DFT results

crystal  space group  case  functional  remark  result
orthorhombic Mg2NiSe4  No. 74  -  PET-OMAD-S (machine-learned potential)  -  lowest ω_opt(Γ) (< 0 if imaginary) 49.08 cm-1
orthorhombic Lu2ZnNi2  No. 71  -  HISS  -  mean density of states in a window of roughly ±0.2 eV centred on E_F 0.432 states/eV per atom
orthorhombic MgZnSeTe  No. 25  -  HSE06 hybrid DFT  -  calculated energy band gap 2.23 eV
AuGaTeSe  P4mm  -  DFT (PBEsol)  -  E_f -0.16 eV per atom
tetragonal Hf2TaTiCr8  No. 115  -  MACE-MPA-0 (machine-learned potential)  -  atomic volume 14.5 Å³/atom
trigonal SrScIr2Ga2  No. 164  -  WC  -  mean density of states in a window of roughly ±0.2 eV centred on E_F 0.324 states/eV per atom
rhombohedral Ge3AsO4F3  No. 146  external pressure of 2 GPa  DFT (PBEsol)  -  CBM effective mass 1.00 m_e
tetragonal Co3Pt  No. 139  -  BEEF-vdW  -  mean density of states in a window of roughly ±0.2 eV centred on E_F 1.090 states/eV per atom; spin polarization around the Fermi energy -76.55 %; highest spin magnetic moment among all atomic sites 1.765 μ_B
tetragonal CoCu6Al  No. 123  -  EAM (force field)  -  atomic volume 12.4 Å³/atom
monoclinic Mg2Cd3ZnO6  No. 10  uniaxial [010] strain of -1.5%  DFT (PBEsol)  doubtful: the gap is so narrow that the bands may be inverted  hole effective mass (harmonic mean over directions) 0.764 m_e
BaRhO6Br  P312  -  r2SCAN meta-GGA  doubtful: two programs disagree under PBEsol  hole effective mass (harmonic mean over directions) 2.155 m_e
rhombohedral Ba2BiSbO6  -  under biaxial strain of +0.5% in the (0001) plane  DFT (PBEsol)  -  calculated energy band gap 1.83 eV
F  R-3m  at 2 GPa  r2SCAN+D3(BJ)  doubtful: two programs disagree under rVV10  calculated minimum vertical band gap 3.167 eV
trigonal BaGdO6I  No. 149  -  DFT (PBEsol)  -  highest spin magnetic moment among all atomic sites 6.766 μ_B
monoclinic SrMg3PbN4  No. 8  -  PET-OMat-S (machine-learned potential)  without LO-TO splitting  top zone-centre optical mode 612 cm-1
tetragonal VNi  No. 123  -  PET-OMat-S (machine-learned potential)  -  isotropic shear modulus μ (Hill approximation) 86.92 GPa; VRH Young's modulus 226.8 GPa; elastic stiffness c11 357.9 GPa; elastic stiffness c12 95.63 GPa; elastic stiffness c13 123.4 GPa; elastic stiffness c33 339.6 GPa
rhombohedral CsCl3  No. 166  -  DFT (PBEsol)  -  CBM effective mass 1.80 m_e
monoclinic CrPt3Se8  No. 12  -  HSE06 hybrid DFT  -  total magnetic moment per atom 0.23 μB per atom
NbCo2  C2/m  -  DFT (PBEsol)  -  total magnetic moment per atom 0.04 μB per atom
monoclinic Ba2BiAsO2Te3  No. 8  -  r2SCAN meta-GGA  -  density ρ 6.092 g/cm3; mean NN distance 2.458 angstrom; a 14.51 angstrom; b-axis length 4.319 angstrom; lattice parameter c 10.06 angstrom; lattice angle β of the conventional cell 122.7 °
rhombohedral Hg2Zn3S3Te2  No. 160  -  MACE-MPA-0 (machine-learned potential)  -  atomic volume 26.8 Å³/atom
tetragonal Sr2RhCdN  No. 123  uniaxial [001] strain of -1%  HSE06 hybrid DFT  -  calculated energy band gap 0.00 eV
Cu2ZnSnS4  I-4  -1.2% uniaxial strain along [110]  HSE06 hybrid DFT  -  calculated minimum vertical band gap 1.508 eV; strain-induced change in total energy 0.859 meV atom⁻¹; uniaxial stress σ (positive in tension) -1.012 GPa
monoclinic La4PTe2Se  No. 10  -  DFT (PBEsol)  -  θ_D from the mean sound velocity 250.1 K